Q: What does r²SCAN give for tetragonal YIn2Al (P4/mmm, tetragonal)?
A: The interband contribution to ε2 at 3 eV is 12 and the interband contribution to ε2 at 5 eV is 8.2.

Q: What does r²SCAN give for orthorhombic YMg7Ag5 (Imm2, orthorhombic)?
A: The interband contribution to ε2 at 3 eV is 8.9 and the interband contribution to ε2 at 5 eV is 3.2.